DFT results

Within optB86b-vdW, a PtSe₂ monolayer on a polar CuGaP₂Se₆ monolayer (√3 × √3 R30° on 1 × 1, polar layer strained to fit, switching from the away-from-PtSe₂ to the toward-PtSe₂ dipole state) (remark: not checked against measurements; sensitive to the choice of valence shells) is found to have a change in energy of -1.18 meV/Å².